DFT results

CeBiCl$_6$ (space group C2/m) / r2SCAN+rVV10 / local magnetic moment on Ce 0.99 μ_B
Ti$_4$CrTc$_5$ (space group P4/mmm) / r²SCAN / local magnetic moment on Cr -0.25 μ_B
TlAgPuS3 (space group Cmcm) / r²SCAN / local magnetic moment on Ag -0.04 μ_B / local magnetic moment on Pu 4.11 μ_B
CeNiScSe3 (space group Cmcm) / r²SCAN / local magnetic moment on Ce 1.04 μ_B / local magnetic moment on Ni -0.08 μ_B
EuPtSi (space group P2$_1$3) / r²SCAN / local magnetic moment on Eu 6.80 μ_B
K2PuS3 (space group C2/m) / r2SCAN+rVV10 / local magnetic moment on Pu 4.05 μ_B
Rh$_2$IrO$_6$ (space group P4$_2$/mnm) / r²SCAN / local magnetic moment on Ir 0.18 μ_B
Sc$_2$Mn$_3$Rh (space group P6$_3$/mmc) / r²SCAN / local magnetic moment on Sc -0.27 μ_B / local magnetic moment on Rh 0.14 μ_B
ScHf$_2$Co$_3$ (space group P$\bar{3}$m1) / r²SCAN / local magnetic moment on Sc -0.25 μ_B
BaLaCoO$_4$ (space group Cm) / r2SCAN+U / local magnetic moment on Co 2.07 μ_B
YZr (space group Pbcm) / r²SCAN / local magnetic moment on Y 0.12 μ_B / local magnetic moment on Zr -0.05 μ_B
Zr$_2$Co$_3$Pt$_3$ (space group Pmmm) / r²SCAN / local magnetic moment on Zr -0.25 μ_B